Task: estimate the r2SCAN result for Hg on the Al site in delta-LiAlO2 (substituted fraction x = 1/10).
Answer: calculated widest gap near the Fermi level 4.072 eV and calculated gap between filled and empty levels 0.516 eV